- CrPdPt2 [#123]: r2SCAN dNN(Cr–Pt) 2.66 Å, shortest Pd–Pd distance 2.74 Å